Calculated properties

Calculations on LuBaO6Br in P312 with DFT-PBEsol yield a mean electron effective mass of 0.63 m_e.
Calculations on Mg3SSe2 in Immm (at p = 10 GPa) with DFT-PBEsol yield a calculated band gap of 2.1 eV.
With DFT-PBEsol, we obtain for Pt2Mo in Immm (under uniaxial strain of -1.5% in the [100] direction) a calculated band gap of 0.0 eV.
Calculations on KN3 in R-3m with DFT (LDA) yield a calculated band gap of 4.0 eV.
Calculations on TaHf2Se3Te3 in P3m1 ((0001) in-plane biaxial strain of -4.5%) with HSE06+D3(BJ) yield an energy relative to the unstrained cell of 44.55 meV/atom and a mean in-plane stress, positive in tension of -6.667 GPa.
With PBEsol+DMFT, we obtain for CoGaGe in F-43m a calculated band gap of 0.0 eV.
Calculations on ordered CGe0.4Si0.6 in R3m with hybrid DFT (HSE06) (remark: doubtful: it includes the strain energy of another functional's geometry) yield a formation energy of 0.6 eV/atom.
Calculations on WTi3N2 in Imma with MACE-MPA-0 (machine-learned potential) yield a volume of 12 Å³/atom.
Calculations on AlNi6Zr in P4/mmm (at p = 16 GPa) with DFT-PBEsol yield a volume of 11 Å³/atom.
Calculations on Mg5CaSe6 in Cm with rMS-RPBEl (remark: doubtful: it includes the strain energy of another functional's geometry) yield a formation energy of -1.3 eV/atom.
Calculations on Mo3Ti2Nb4 in P-3m1 with TPSS yield a calculated band gap of 0.0 eV.
Calculations on orthorhombic NiGe with PBEsol+DMFT yield a largest lasting moment of a d shell in the paramagnet of 0.027 μB, a largest instantaneous moment of a d shell of 0.986 μB and a mass enhancement of the quasiparticles of 1.157.